First-principles data

| Compound | Space group | System | Functional | Remark | Result |
|---|---|---|---|---|---|
| Li₄SnSiP₄ | Amm2, #38 | - | SCAN | - | density of states within about 0.2 eV of the Fermi level 0.198 states/eV per atom |
| In₃P₂As | P3m1, #156 | - | HSE06@PBE | - | calculated band gap 0.87 eV |
| KSrCO3F | P-6m2 | - | PBE+D3(BJ)-ATM | without LO-TO splitting | highest zone-center phonon frequency 1406 cm-1 |
| AgLiO | P4/mmm, #123 | at 2.5 GPa | PW91 | doubtful | density of states within about 0.2 eV of the Fermi level 0.144 states/eV per atom |
| ScBaPI2 | P-6m2 | at 6 GPa | r2SCAN | - | calculated band gap 0.83 eV |
| AlBAs2 | Pmma | - | rev-vdW-DF2 | - | formation energy 0.38 eV/atom |
| ScBi2AlO6 | R3 | +2% biaxial strain in the (0001) plane | PBEsol | - | energy relative to the unstrained cell 9.620 meV/atom; mean in-plane stress, positive in tension 6.402 GPa |
| RuFe₂Pd | P4/mmm, #123 | -2.4% biaxial strain in the (001) plane | PBEsol | doubtful | density of states within about 0.4 eV of the Fermi level 1.248 states/eV per atom; largest spin moment on one atom 2.983 μB |